Calculated properties

Task: estimate the HSE06 result for cubic Na3ScF6 in Fm-3m, #225.
Answer: calculated smallest direct gap 7.743 eV and median ħω of optical transitions 13.90 eV

Q: What does r2SCAN give for monoclinic PbHg3TeSe3 in Cm, #8?
A: The calculated smallest direct gap is 0.828 eV.

Q: What does r²SCANh give for monoclinic CaSeO3 in P21/c, #14 (under biaxial strain of -0.75% in the (010) plane)?
A: The calculated smallest direct gap is 5.835 eV.

Task: estimate the M06-SX result for trigonal BeSe in P-3m1, #164 (using the BeS cell parameters).
Answer: calculated smallest direct gap 5.125 eV and m_h* (harmonic average over directions) 0.414 m₀
Experiment gives unstrained BeSe (zincblende, F-43m) a smallest direct gap of 5.5 eV (direct gap at zone centre).

Q: What does AM05 give for rhombohedral La2OSeF2 in R-3m, #166 (at a pressure of 4 GPa)?
A: The calculated smallest direct gap is 3.038 eV.

Q: What does HSEsol give for triclinic GeSbF5 in P1, #1?
A: The calculated smallest direct gap is 5.507 eV.

Task: estimate the GW (G0W0@PBEsol) result for cubic K2SnCl6 in Fm-3m, #225.
Answer: calculated smallest direct gap 4.924 eV

Task: estimate the r²SCAN+D3(BJ) result for C10H20MgO12 in P-1 (at 1 GPa).
Answer: calculated smallest direct gap 3.374 eV